Simulation summary

At the PET-OMat-S (machine-learned potential) level, BPSe4(100) surface (I-4) (thickness t = 8.4 Å) shows a surface energy of 0.42 J m⁻². At the DFT (r2SCAN) level, Ni3Pd2Co3(11-20) surface (R3m) (thickness t = 6.4 Å) shows a surface energy of 1.96 J m⁻². At the DFT (r2SCAN) level, RuLiO3(11-20) surface (R3c) (thickness t = 7.5 Å) (remark: doubtful: it includes the strain energy of another functional's geometry) shows a surface energy of 1.21 J m⁻². According to MACE-MPA-0 (machine-learned potential), the (110) surface of LaYAu4 (P4/mmm) (10.6 Å film) has a surface energy of 0.65 J m⁻². According to MACE-MPA-0 (machine-learned potential), AlYCO(11-20) surface (R-3m) (thickness t = 6.9 Å) has a surface energy of 1.52 J m⁻². According to PET-OMAD-S (machine-learned potential), the (11-20) surface of CuTiGe (P63mc) (6.1 Å film) has a surface energy of 1.77 J m⁻². According to PET-MAD-S 1.6 (machine-learned potential), the (100) surface of Ta8Mo (I4/mmm) (14.7 Å film) has a surface energy of 2.80 J m⁻². According to HSEsol, InAg4Sc5(110) surface (P4/mmm) (thickness t = 9.6 Å) (remark: doubtful: it includes the strain energy of another functional's geometry) has a surface energy of 1.32 J m⁻².